Computed values

| Compound | Symmetry | System | Theory | Result |
|---|---|---|---|---|
| Ta2Nb2CN3 | Cm | -1% axial strain in the [100] direction | r2SCAN | longest center-to-vertex distance in the Ta coordination polyhedron 2.232 angstrom; average lateral strain 0.247 % |
| Ba2CaTaO6 | C2/m | -1% biaxial strain in the (001) plane | r2SCAN | longest center-to-vertex distance in the Ta coordination polyhedron 1.989 angstrom; strain component in the direction normal to (001) 0.947 % |